Simulation summary

When orthorhombic Ge$_2$Si$_2$TiZr [F222] ((001) biaxial strain, ε$_∥$ = +1.5%, ε$_⊥$ = 0) is calculated with DFT-PBEsol, the density of states within about 0.2 eV of the Fermi level is 0.363 states/eV per atom, the energy relative to the unstrained cell is 6.674 meV/atom and the mean in-plane stress, positive in tension is 4.234 GPa. We ran PET-OMAD-S+D3(BJ) (machine-learned potential) on monoclinic AlGa$_2$N$_4$Y [Pm] and found that its bulk modulus is 163 GPa. We ran PET-OMat-S (machine-learned potential) on tetragonal AuInNiZr [P4mm] and found that its volume is 18.7 Å³/atom. When rhombohedral N$_5$Nb$_2$TiZr$_2$ [R$\bar{3}$m] is calculated with DFT-PBEsol (remark: doubtful: the k-mesh, or the interpolation on it, may be too coarse), the density of states within about 0.2 eV of the Fermi level is 0.357 states/eV per atom. We ran DFT-PBE on monoclinic Cd$_4$MgS$_3$Se$_2$ [Cm] and found that its density is 5.637 g/cm³, its mean distance to the nearest neighbour is 2.697 Å, its lattice constant a is 13.05 Å, its lattice constant b is 3.927 Å, its lattice constant c is 9.635 Å and its β of the conventional cell is 119.7 °. We ran PET-MAD-S 1.6+D3(BJ) (machine-learned potential) on a sheet of ZrSe2 (+6% uniaxial strain in its plane, at right angles to a shortest lattice vector, other dimensions held) (remark: without LO-TO splitting) and found that its top optical phonon is 240 cm-1. When rhombohedral Mn$_2$OS [R$\bar{3}$m] (alternating spin-up and spin-down (10$\bar{1}$1) planes) is calculated with DFT-PBEsol, the net moment is 0.00 μB/atom. When layered Li2MnO3 [C2/m] (+0.8% uniaxial strain along [010]) is calculated with PBE+U (remark: doubtful), the mean electron mass is 2.84 m_e. When monoclinic Cu$_9$InSn$_2$ [P2] is calculated with DFT-PBEsol, the density is 9.196 g/cm³, the mean distance to the nearest neighbour is 2.571 Å, the lattice constant a is 5.254 Å, the lattice constant b is 4.665 Å, the lattice constant c is 6.870 Å and the β of the conventional cell is 97.71 °. When trigonal RbNaCO3 [P3m1] (-0.5% strain applied along the [0001] axis) is calculated with PET-OMAD-S (machine-learned potential), the energy relative to the unstrained cell is 0.038 meV/atom and the uniaxial stress, positive in tension is -0.153 GPa. We ran DFT-PBEsol on tetragonal Ge$_5$N$_8$Sn [I$\bar{4}$] and found that its elastic constant C33 is 214.3 GPa, its elastic constant C44 is 126.8 GPa, its Poisson's ratio (Hill average) is 0.286, its Vickers hardness (empirical estimate) is 12.70 GPa, its longitudinal speed of sound in a polycrystal is 6.878 km/s and its transverse speed of sound in a polycrystal is 3.764 km/s. When half-Heusler TiPtGe [F-43m] is calculated with DFT-PBEsol, the lowest optical phonon at the zone centre (negative if imaginary) is 198.3 cm⁻¹, the mean electronic relative permittivity is 19.15, the long-wavelength refractive index (mean over directions) is 4.376 and the birefringence (extraordinary less ordinary index) is 0.000.